First-principles data

PBEsol on HSE06 geometries predicts that Ru on C's site in C in Fd-3m (charge -1, spin 1/2, about C3v symmetry, nucleus: Ru with 12 C at 1.81 to 2.58 Å, part of the defect and with the most spin) (remark: not checked against measurements) has a ¹⁰¹Ru NQCC (eQV_zz/h) of -270 MHz.